Simulation summary

non-crystalline HfO2 carrying 6.7 OH per nm² of surface, O atom (in a molecule with no bond to the surface; bonded to H and S; donating an H bond to O) of intact adsorbed MeSO3H, θ = 0.84 nm⁻² | PBEsol ΔSCF on r²SCAN+rVV10 geometries (remark: its lab check passed, but had no case like this; one small patch, and a learned potential made the glass; at best metastable, as a reacted form is lower) | O 1s binding energy (referenced to the vacuum level of the adsorbate-free surface, calibrated to one measured line) 537.59 eV | O 1s CLS relative to the substrate component 3.08 eV